Calculated properties

Cd4SnTe5 in I4/mmm, #139 / MACE-MPA-0 (machine-learned potential) (remark: without LO-TO splitting) / maximum zone-center phonon frequency (no LO-TO splitting) 99 cm⁻¹
V2Re in P-3m1, #164 / GGA-PBEsol (remark: without LO-TO splitting) / maximum zone-center phonon frequency (no LO-TO splitting) 306 cm⁻¹